Calculated properties

compound & case & method & remark & ΔE$_{seg}$ from a bulk Ag interstitial site (negative = attractive) [eV] \\
\hline
O at the Σ11 (113)[1-10] symmetric tilt grain boundary in fcc Ag & most stable interstitial site, one solute atom per 0.70 nm² & DFT-r2SCAN & this method missed its lab check & -0.47 \\